First-principles data

At the the study of adsorption in HSE06+D4 (starting from r2SCAN's structures) level, a (3 1 -1)-oriented surface of C₃Sm₂W₂ (#12) shows a H adsorption energy (HSE06+D4) of -1.25 eV. At the the study of adsorption in HSE06+D4 (starting from r2SCAN's structures) level, the (10-14) surface of TiVC2 (R-3m) shows a H adsorption energy (HSE06+D4) of -0.27 eV, an OH adsorption energy (HSE06+D4) of 0.10 eV and a difference in adsorption energies (H minus OH) at the HSE06-D4 level of -0.37 eV. According to the study of adsorption in HSE06+D4 (starting from r2SCAN's structures), a (10-10)-oriented surface of GePb₃Zr₅ (#193) has a H adsorption energy (HSE06+D4) of -1.18 eV, a S adsorption energy (HSE06+D4) of -3.44 eV and a HSE06-D4 adsorption energy of H relative to that of S of 2.26 eV. At the the study of adsorption in HSE06+D4 (starting from r2SCAN+rVV10's structures) level, a (1 0 -1)-oriented surface of BiS₆Y₃ (#11) (remark: at this coverage) shows a H adsorption energy (HSE06+D4) of 0.59 eV. According to the study of adsorption in HSE06+D4 (starting from r2SCAN's structures), a (0 0 1)-oriented surface of Cd₃Li₂O₄ (#12) (remark: at this coverage) has a H adsorption energy (HSE06+D4) of -0.10 eV. According to the study of adsorption in HSE06+D4 (starting from r2SCAN's structures), a (10-14)-oriented surface of N₂YZr (#166) has a H adsorption energy (HSE06+D4) of -0.16 eV. According to the study of adsorption in HSE06+D4 (starting from r2SCAN's structures), the (103) surface of PtAu2 (I4/mmm) has a H adsorption energy (HSE06+D4) of -0.671 eV, a CO adsorption energy (HSE06+D4) of -1.98 eV and a difference in adsorption energies (H minus CO) at the HSE06-D4 level of 1.31 eV. According to the study of adsorption in HSE06+D4 (starting from r2SCAN's structures), a (1 1 0)-oriented surface of BeHgS₂ (#122) has a H adsorption energy (HSE06+D4) of 0.97 eV. At the the study of adsorption in HSE06+D4 (starting from r2SCAN's structures) level, a (1 0 1)-oriented surface of L10 AuCu shows a H adsorption energy (HSE06+D4) of -0.08 eV, a S adsorption energy (HSE06+D4) of -0.99 eV and a HSE06-D4 adsorption energy of H relative to that of S of 0.91 eV. According to the study of adsorption in HSE06+D4 (starting from r2SCAN's structures), a (0 0 1)-oriented surface of S₃₂Zr₂₃ (#1) (remark: on one of two sides that nearly tie) has a H adsorption energy (HSE06+D4) of 0.07 eV. According to the study of adsorption in HSE06+D4 (starting from r2SCAN's structures), the (001) surface of LiTi2Ir3 (P4/mmm) (remark: on one of two sides that nearly tie) has a H adsorption energy (HSE06+D4) of -1.27 eV. According to the study of adsorption in HSE06+D4 (starting from r2SCAN's structures), a (0001)-oriented surface of FNb₃O₁₂Pb₅ (#176) has a H adsorption energy (HSE06+D4) of 0.62 eV. According to the study of adsorption in HSE06+D4 (starting from r2SCAN's structures), a (11-20)-oriented surface of Cr₃SiTa₂ (#194) has a H adsorption energy (HSE06+D4) of -1.32 eV. According to the study of adsorption in HSE06+D4 (starting from r2SCAN+rVV10's structures), the (001) surface of AgCuSnTe3 (P21/m) has a H adsorption energy (HSE06+D4) of -0.09 eV, a CO adsorption energy (HSE06+D4) of -0.18 eV and a difference in adsorption energies (H minus CO) at the HSE06-D4 level of 0.10 eV. According to the study of adsorption in HSE06+D4 (starting from r2SCAN's structures), a (1 1 0)-oriented surface of MgO₆Sr₂W (#87) has a H adsorption energy (HSE06+D4) of 0.445 eV. At the the study of adsorption in HSE06+D4 (starting from r2SCAN's structures) level, the (001) surface of Ho2SnTe (I41/amd) shows a H adsorption energy (HSE06+D4) of 0.15 eV. According to the study of adsorption in HSE06+D4 (starting from r2SCAN's structures), the (001) surface of TiWCu (P4/nmm) has a H adsorption energy (HSE06+D4) of -0.96 eV, a N adsorption energy (HSE06+D4) of -4.13 eV and a HSE06-D4 adsorption energy of H relative to that of N of 3.16 eV. At the the study of adsorption in HSE06+D4 (starting from r2SCAN's structures) level, the (001) surface of NaInSb (C2/m) (remark: at this coverage) shows a H adsorption energy (HSE06+D4) of 0.94 eV and a difference in adsorption energies (H minus CO) at the HSE06-D4 level of 1.17 eV. At the the study of adsorption in HSE06+D4 (starting from r2SCAN's structures) level, a (0 1 1)-oriented surface of SbSnTi (#70) shows a H adsorption energy (HSE06+D4) of -0.10 eV. According to the study of adsorption in HSE06+D4 (starting from r2SCAN+rVV10's structures), the (01-12) surface of ilmenite-type MgSnO3 (R-3) has a H adsorption energy (HSE06+D4) of -0.77 eV. According to the study of adsorption in HSE06+D4 (starting from r2SCAN's structures), a (1 1 1)-oriented surface of NRh₂Zr₄ (#227) has a H adsorption energy (HSE06+D4) of -1.31 eV. According to the study of adsorption in HSE06+D4 (starting from r2SCAN's structures), a (0 1 0)-oriented surface of Cs₂NiSb₂ (#63) (remark: at this coverage) has a H adsorption energy (HSE06+D4) of 0.74 eV and a difference in adsorption energies (H minus CO) at the HSE06-D4 level of 0.99 eV. According to the study of adsorption in HSE06+D4 (starting from r2SCAN's structures), the (100) surface of Zr2BN (I41/amd) has a H adsorption energy (HSE06+D4) of -0.95 eV. At the the study of adsorption in HSE06+D4 (starting from r2SCAN's structures) level, a (01-12)-oriented surface of AlCOSc (#166) (remark: at this coverage) shows a H adsorption energy (HSE06+D4) of -0.26 eV. At the the study of adsorption in HSE06+D4 (starting from r2SCAN's structures) level, a (0001)-oriented surface of Hf₃N₄Na (#194) shows a H adsorption energy (HSE06+D4) of -0.27 eV. At the the study of adsorption in HSE06+D4 (starting from r2SCAN's structures) level, a (0 1 0)-oriented surface of Ga₂Te₃ (#9) (remark: at this coverage) shows a H adsorption energy (HSE06+D4) of 0.48 eV. According to the study of adsorption in HSE06+D4 (starting from r2SCAN's structures), the (011) surface of Zr2SiAs3 (Pmn21) (remark: on one of two sides that nearly tie) has a H adsorption energy (HSE06+D4) of -0.74 eV. According to the study of adsorption in HSE06+D4 (starting from r2SCAN's structures), a (10-10)-oriented surface of Al₃C₃Lu (#194) (remark: at this coverage) has a H adsorption energy (HSE06+D4) of -0.42 eV. According to the study of adsorption in HSE06+D4 (starting from r2SCAN's structures), the (112) surface of TaNiAs (Pnma) has a H adsorption energy (HSE06+D4) of -1.184 eV. At the the study of adsorption in HSE06+D4 (starting from r2SCAN's structures) level, a (0 0 1)-oriented surface of tetragonal BMo₂ shows a H adsorption energy (HSE06+D4) of -1.21 eV, a N adsorption energy (HSE06+D4) of -2.49 eV and a HSE06-D4 adsorption energy of H relative to that of N of 1.28 eV. According to the study of adsorption in HSE06+D4 (starting from r2SCAN's structures), a (2 1 0)-oriented surface of B₂CoTa (#62) has a H adsorption energy (HSE06+D4) of -0.93 eV, a N adsorption energy (HSE06+D4) of -1.42 eV and a HSE06-D4 adsorption energy of H relative to that of N of 0.50 eV. At the the study of adsorption in HSE06+D4 (starting from r2SCAN's structures) level, a (1 1 0)-oriented surface of kagome-staircase Mn₃O₈V₂ shows a H adsorption energy (HSE06+D4) of -0.41 eV.